DFT results

α-zinc pyrovanadate (C2/c, #15) | r2SCAN | Fröhlich coupling α of the holes 3.33 | binding of the holes' large polaron 238.7 meV | mean energy of the longitudinal polar phonons 69 meV | electronic permittivity behind the polarons 4.15 | static permittivity behind the polarons 9.5